Q: What does harmonic transition-state theory on r2SCAN+rVV10//rev-vdW-DF2 give for the reaction Mo((CH3)3CNH)(NH)* → Mo((CH3)3CNH2)N* on Mo/N-terminated β-Mo2N(001) (remark: the same calculation in rev-vdW-DF2 missed its lab check on barriers)?
A: The base-10 logarithm of the forward reaction rate constant in s⁻¹ at 200 °C is -12.0, the base-10 logarithm of the forward reaction rate constant in s⁻¹ at 300 °C is -7.5, the base-10 logarithm of the forward reaction rate constant in s⁻¹ at 400 °C is -4.3 and the log10(k_−1/s⁻¹), reverse step, T = 300 °C is 0.1.

Task: estimate the HSE06 result for Sb_P point defect in unsupported 1L black phosphorus (remark: such sites, shapes and spins missed their lab check).
Answer: net spin magnetic moment (q = 0) 0.0 μB, d(Sb–P) to the nearest neighbour at q = 0 2.52 Å and QB(Sb) at q = 0 0.70 e

Task: estimate the ωB97M-V//ωB97X-D3(BJ) result for the gas-phase dissociation AlMe2(hfac) → AlMe(hfac) + CH3 (hfac: hexafluoroacetylacetonato) (remark: not checked against measurements).
Answer: dissociation energy at 0 K 2.61 eV

Task: estimate the transition-state theory on rev-vdW-DF2//r2SCAN+rVV10 result for the reaction O-H* + Mo(cht)(CO)3 → O-Mo(CO)3(cht·H)* (Mo(cht)(CO)3 = tricarbonyl(cycloheptatriene)molybdenum) at a full inhibitor layer of acetic acid (bound by AcOH + OH* → C2H3O2* + H2O; 3.4 per nm²) on amorphous SiO2 with 4.1 OH/nm² (surface cell area 1.45 nm², p = 10 Pa) (remark: not checked against measurements; one patch of a glass that a learned potential made; the slab has a lower form; with estimated vibrations).
Answer: log10 of the rate constant from the adsorbed state in s⁻¹ at 250 °C -4.6

Q: What does ωB97M-V//r2SCAN+rVV10 give for the reaction MoO2Cl2 → MoO2Cl* + Cl* at a full inhibitor layer of butanethiol (bound by BuSH + OH* → C4H9S* + H2O; 3.3 per nm²), less one molecule per cell, on amorphous HfO2 with 6.7 OH/nm² (1.19 nm² supercell) (remark: not checked against measurements; from a constrained structure, not a true saddle; one patch of a glass that a learned potential made)?
A: The energy of the transition state with respect to the separated reactants is -1.05 eV, the ETS − EIS, with the adsorbed state as initial state (IS) is 0.19 eV and the TS energy on the inhibited surface relative to that on the uninhibited surface, each at its best site is 0.55 eV.

Task: estimate the r2SCAN result for the asymmetric 51.7° grain boundary (6 -8 5)/(2 0 -1) (Σ25) in fluorite CoSi2 (remark: may depend on the cell's size).
Answer: distance from the center of the largest interstitial hole to the nearest nucleus 2.50 Å

Task: estimate the HSE06 on r2SCAN geometries result for an In atom (bonded to 6 O; 3.96 Å from the defect) at interstitial H (charge +1; as a hydroxyl; nearest metals In at 2.6 Å, In at 2.6 Å, In at 2.7 Å, Ga at 2.8 Å and In at 3.0 Å) in In-Ga-Zn oxide (amorphous, 4:2:3 metal atomic ratio) (remark: such values missed their lab check, which had only other elements; a learned potential made the glass).
Answer: ¹¹⁵In quadrupolar coupling constant C_Q 202 MHz

Task: estimate the r2SCAN-D4/SMD//B3LYP-D4 result for the reaction of aqueous HF plus H3O⁺ that breaks the Zr–N bond in a Zr(OH)3-NH2 cluster representing the oxidized surface of zirconium nitride (via initial addition of the incoming ligand to the metal, 1 M etchant as a preformed complex, 3 added explicit waters) (remark: this method missed its lab check; the metal has fewer neighbors than in many solids, so may react far more easily than its film; the metal may hold too few waters; ωB97M-V's barriers on metals are below measured ones).
Answer: Gibbs energy of activation at 25 °C taken as the largest increase from the reactants or any preceding minimum 43.5 kJ mol⁻¹ and decadic logarithm of the Eyring–Polanyi rate per bond in s⁻¹ at 25 °C with the pre-formed etchant complex at 1 mol dm⁻³ 5.2